First-principles data

## La3YSe4 [Pm-3m]
DFT (PBEsol) results
longitudinal speed of sound in a polycrystal: 4.402 km/s
transverse speed of sound in a polycrystal: 2.298 km/s
elastic Debye temperature: 257.4 K

## B4PAsSb2 [Amm2, orthorhombic]
DFT (PBEsol) results
longitudinal speed of sound in a polycrystal: 7.037 km/s
transverse speed of sound in a polycrystal: 4.433 km/s
elastic Debye temperature: 587.6 K

## NbPtAl [F-43m, cubic]
DFT (PBEsol) results
longitudinal speed of sound in a polycrystal: 5.426 km/s
transverse speed of sound in a polycrystal: 2.847 km/s
elastic Debye temperature: 361.0 K

## Ba2RhTaO6 [Fm-3m, cubic]
PET-OMAD-S (machine-learned potential) results
longitudinal speed of sound in a polycrystal: 6.065 km/s
transverse speed of sound in a polycrystal: 3.424 km/s
elastic Debye temperature: 481.7 K

## La4Pd3PtBi4 [P-43m, cubic]
PET-OMat-S (machine-learned potential) results
longitudinal speed of sound in a polycrystal: 3.521 km/s
transverse speed of sound in a polycrystal: 1.878 km/s
elastic Debye temperature: 205.2 K

## Mg2AlGa3O8 [R-3m, rhombohedral]
DFT (PBEsol) results
longitudinal speed of sound in a polycrystal: 7.755 km/s
transverse speed of sound in a polycrystal: 4.142 km/s
elastic Debye temperature: 635.0 K

## LaCu3B [Pm-3m]
PET-OMAD-S (machine-learned potential) results
longitudinal speed of sound in a polycrystal: 4.150 km/s
transverse speed of sound in a polycrystal: 1.489 km/s
elastic Debye temperature: 204.2 K

## InAl4P3As2 [Imm2, orthorhombic]
DFT (LDA) results
longitudinal speed of sound in a polycrystal: 6.214 km/s
transverse speed of sound in a polycrystal: 3.493 km/s
elastic Debye temperature: 414.1 K

## ZnCu7 [Fm-3m, cubic]
PET-OMat-S (machine-learned potential) results
longitudinal speed of sound in a polycrystal: 4.693 km/s
transverse speed of sound in a polycrystal: 2.241 km/s
elastic Debye temperature: 327.2 K

## Cu3Ga2 [C2/m, monoclinic]
DFT (r2SCAN) results
longitudinal speed of sound in a polycrystal: 4.628 km/s
transverse speed of sound in a polycrystal: 2.218 km/s
elastic Debye temperature: 317.3 K

## V6CuPd [Pm-3, cubic]
SevenNet-0 (machine-learned potential) results
longitudinal speed of sound in a polycrystal: 5.770 km/s
transverse speed of sound in a polycrystal: 2.497 km/s
elastic Debye temperature: 352.1 K

## Ag4Zn2Si2Se5S3 [P1, triclinic]
DFT (r2SCAN) results
longitudinal speed of sound in a polycrystal: 4.096 km/s
transverse speed of sound in a polycrystal: 1.929 km/s
elastic Debye temperature: 227.7 K

## Al3AsSb2 [Pmm2, orthorhombic]
DFT (PBEsol) results
longitudinal speed of sound in a polycrystal: 4.967 km/s
transverse speed of sound in a polycrystal: 2.786 km/s
elastic Debye temperature: 307.9 K

## WRh7 [Fm-3m]
GFN1-xTB (tight binding) results
longitudinal speed of sound in a polycrystal: 5.203 km/s
transverse speed of sound in a polycrystal: 2.817 km/s
elastic Debye temperature: 384.6 K

## Ba2CuIn [Fm-3m]
PET-OMAD-S (machine-learned potential) results
longitudinal speed of sound in a polycrystal: 2.369 km/s
transverse speed of sound in a polycrystal: 0.981 km/s
elastic Debye temperature: 102.6 K

## GaAl2NP2 [Cm, monoclinic]
DFT (PBEsol) results
longitudinal speed of sound in a polycrystal: 7.517 km/s
transverse speed of sound in a polycrystal: 4.224 km/s
elastic Debye temperature: 549.8 K

## Li4CuNBrCl [Imm2, orthorhombic]
HISS results
longitudinal speed of sound in a polycrystal: 4.870 km/s
transverse speed of sound in a polycrystal: 2.725 km/s
elastic Debye temperature: 356.4 K

## InGaAl4N2As4 [Cm]
PET-OMat-S (machine-learned potential) results
longitudinal speed of sound in a polycrystal: 5.368 km/s
transverse speed of sound in a polycrystal: 2.905 km/s
elastic Debye temperature: 355.7 K

## Rb2CaZnF6 [Fm-3m, cubic]
SevenNet-l3i5+D3(BJ) (machine-learned potential) results
longitudinal speed of sound in a polycrystal: 4.986 km/s
transverse speed of sound in a polycrystal: 2.740 km/s
elastic Debye temperature: 360.8 K

## Mg3Hf5Zr [Cm, monoclinic]
DFT (PBEsol) results
longitudinal speed of sound in a polycrystal: 4.103 km/s
transverse speed of sound in a polycrystal: 2.416 km/s
elastic Debye temperature: 284.1 K

## LaCu4In [F-43m, cubic]
DFT (PBEsol) results
longitudinal speed of sound in a polycrystal: 4.331 km/s
transverse speed of sound in a polycrystal: 2.209 km/s
elastic Debye temperature: 291.3 K

## ZnInGaTe2Se2 [C2, monoclinic]
N12 results
longitudinal speed of sound in a polycrystal: 3.238 km/s
transverse speed of sound in a polycrystal: 1.851 km/s
elastic Debye temperature: 199.8 K

## Sr3MgO [Pm-3m, cubic]
SevenNet-l3i5 (machine-learned potential) results
longitudinal speed of sound in a polycrystal: 4.094 km/s
transverse speed of sound in a polycrystal: 2.316 km/s
elastic Debye temperature: 243.9 K

## Rb2CaCdF6 [Fm-3m, cubic]
SevenNet-l3i5+D3(BJ) (machine-learned potential) results
longitudinal speed of sound in a polycrystal: 4.642 km/s
transverse speed of sound in a polycrystal: 2.535 km/s
elastic Debye temperature: 321.5 K